Simulation summary

C7H6BrNO (space group P2_12_12_1); r2SCAN+rVV10; electrons per atom (filled shells, C 2p) 2.8; band centre from the valence band top (filled shells, C 2p) -4.92 eV; electrons per atom (filled shells, H 1s) 0.6; band centre from the valence band top (filled shells, H 1s) -6.18 eV; electrons per atom (filled shells, O 2p) 4.5; band centre from the valence band top (filled shells, O 2p) -4.47 eV
BaHfSe3 (space group Cmcm); r2SCAN+rVV10; electrons per atom (filled shells, Ba 5p) 6.0; band centre from the valence band top (filled shells, Ba 5p) -12.87 eV; electrons per atom (filled shells, Hf 5d) 2.8; electrons per atom (filled shells, Se 4p) 4.9; band centre from the valence band top (filled shells, Se 4p) -2.26 eV
Sr2Ir3Sn5 (space group Ibam); DFT (r2SCAN); electrons per atom (filled shells, Ir 5d) 8.3; band centre from the Fermi level (filled shells, Ir 5d) -2.59 eV; electrons per atom (filled shells, Sn 5s) 1.5; band centre from the Fermi level (filled shells, Sn 5s) -7.76 eV; electrons per atom (filled shells, Sn 5p) 2.8; band centre from the Fermi level (filled shells, Sn 5p) -3.28 eV
YRh3 (space group R-3m); DFT (r2SCAN); electrons per atom (filled shells, Y 4d) 1.9; band centre from the Fermi level (filled shells, Y 4d) -2.43 eV; electrons per atom (filled shells, Rh 4d) 8.2; band centre from the Fermi level (filled shells, Rh 4d) -2.58 eV
La2AgAl3 (space group Fmmm); DFT (r2SCAN); electrons per atom (filled shells, La 5d) 2.2; band centre from the Fermi level (filled shells, La 5d) -1.80 eV; electrons per atom (filled shells, La 4f) 0.1; band centre from the Fermi level (filled shells, La 4f) -1.35 eV; electrons per atom (filled shells, Ag 4d) 9.7; band centre from the Fermi level (filled shells, Ag 4d) -5.11 eV
Rb6SeI2Cl2 (space group C2/m); r2SCAN+rVV10; electrons per atom (filled shells, Rb 4p) 6.0; band centre from the valence band top (filled shells, Rb 4p) -11.00 eV; electrons per atom (filled shells, Se 4p) 5.4; band centre from the valence band top (filled shells, Se 4p) -0.07 eV; electrons per atom (filled shells, I 5p) 5.7; band centre from the valence band top (filled shells, I 5p) -2.21 eV
C8H12I2N4Se2 (space group P-1); r2SCAN+rVV10; electrons per atom (filled shells, C 2p) 2.7; band centre from the valence band top (filled shells, C 2p) -5.87 eV; electrons per atom (filled shells, H 1s) 0.6; band centre from the valence band top (filled shells, H 1s) -6.90 eV; electrons per atom (filled shells, N 2p) 3.2; band centre from the valence band top (filled shells, N 2p) -6.93 eV
Mg3Rh3Zn (space group Cmmm); DFT (r2SCAN); electrons per atom (filled shells, Rh 4d) 8.9; band centre from the Fermi level (filled shells, Rh 4d) -1.86 eV; electrons per atom (filled shells, Zn 3d) 10; band centre from the Fermi level (filled shells, Zn 3d) -6.73 eV
U3Np2PuN6 (space group C2/m); DFT (r2SCAN); electrons per atom (filled shells, N 2p) 3.7; band centre from the Fermi level (filled shells, N 2p) -3.78 eV
NZP-type NaZr2(AsO4)3; DFT (r2SCAN); electrons per atom (filled shells, O 2p) 5.0; band centre from the valence band top (filled shells, O 2p) -2.19 eV
Mn4Se2S3 (space group C2/m); DFT (r2SCAN); electrons per atom (filled shells, Mn 3d) 5.3; band centre from the Fermi level (filled shells, Mn 3d) -3.61 eV; electrons per atom (filled shells, Se 4p) 4.8; band centre from the Fermi level (filled shells, Se 4p) -3.06 eV; electrons per atom (filled shells, S 3p) 5.0; band centre from the Fermi level (filled shells, S 3p) -3.95 eV
Ca4InSnP2 (space group Amm2); r2SCAN+rVV10; electrons per atom (filled shells, In 5s) 1.6; band centre from the Fermi level (filled shells, In 5s) -4.94 eV; electrons per atom (filled shells, In 5p) 2.3; electrons per atom (filled shells, Sn 5s) 1.7; band centre from the Fermi level (filled shells, Sn 5s) -6.82 eV; electrons per atom (filled shells, Sn 5p) 3.1
CrSnF4 (space group I4_1md); r2SCAN+U; electrons per atom (filled shells, F 2p) 5.6; band centre from the valence band top (filled shells, F 2p) -6.05 eV
BiAlO3 (space group I4/mcm); DFT (r2SCAN); electrons per atom (filled shells, O 2p) 5.1; band centre from the valence band top (filled shells, O 2p) -2.71 eV
Cu5Au7 (space group C2/m); DFT (r2SCAN); electrons per atom (filled shells, Cu 3d) 9.8; band centre from the Fermi level (filled shells, Cu 3d) -2.53 eV; electrons per atom (filled shells, Au 5d) 9.8; band centre from the Fermi level (filled shells, Au 5d) -4.64 eV
Ba2Pt6CuSi (space group R-3m); DFT (r2SCAN); electrons per atom (filled shells, Ba 5p) 6.0; band centre from the Fermi level (filled shells, Ba 5p) -13.22 eV; electrons per atom (filled shells, Pt 5d) 9.2; band centre from the Fermi level (filled shells, Pt 5d) -2.91 eV; electrons per atom (filled shells, Cu 3d) 9.7; band centre from the Fermi level (filled shells, Cu 3d) -2.99 eV
AgBiNiF6 (space group P-31c); r2SCAN+U; electrons per atom (filled shells, Ag 4d) 10; band centre from the valence band top (filled shells, Ag 4d) -0.61 eV; electrons per atom (filled shells, Bi 6s) 1.9; band centre from the valence band top (filled shells, Bi 6s) -8.49 eV; electrons per atom (filled shells, Bi 6p) 0.9; band centre from the valence band top (filled shells, Bi 6p) -5.21 eV
La4RuPd2 (space group C2/m); DFT (r2SCAN); electrons per atom (filled shells, Pd 4d) 9.3; band centre from the Fermi level (filled shells, Pd 4d) -3.30 eV
Y2Sc2Ge2C (space group I4/mmm); DFT (r2SCAN); electrons per atom (filled shells, C 2p) 3.4; band centre from the Fermi level (filled shells, C 2p) -2.72 eV
V3Ni2Rh3 (space group Immm); DFT (r2SCAN); electrons per atom (filled shells, V 3d) 3.8; band centre from the Fermi level (filled shells, V 3d) -2.36 eV; electrons per atom (filled shells, Ni 3d) 8.8; band centre from the Fermi level (filled shells, Ni 3d) -2.26 eV; electrons per atom (filled shells, Rh 4d) 8.3; band centre from the Fermi level (filled shells, Rh 4d) -3.40 eV
CaPdF5 (space group C2/c); DFT (r2SCAN); electrons per atom (filled shells, Pd 4d) 7.9; band centre from the valence band top (filled shells, Pd 4d) -3.13 eV; electrons per atom (filled shells, F 2p) 5.7; band centre from the valence band top (filled shells, F 2p) -4.07 eV
Ni5FeO4(BO3)2 (space group Pmc2_1); r2SCAN+U; electrons per atom (filled shells, O 2p) 5.1; band centre from the valence band top (filled shells, O 2p) -3.89 eV
CrHfF6 (space group I4/mmm); r2SCAN+U; electrons per atom (filled shells, Cr 3d) 4.2; band centre from the valence band top (filled shells, Cr 3d) -1.81 eV; electrons per atom (filled shells, Hf 5d) 1.4; band centre from the valence band top (filled shells, Hf 5d) -7.42 eV; electrons per atom (filled shells, F 2p) 5.6; band centre from the valence band top (filled shells, F 2p) -6.51 eV
Sc2Pt4ZnSi3 (space group P-4m2); DFT (r2SCAN); electrons per atom (filled shells, Si 3p) 3.1; band centre from the Fermi level (filled shells, Si 3p) -4.43 eV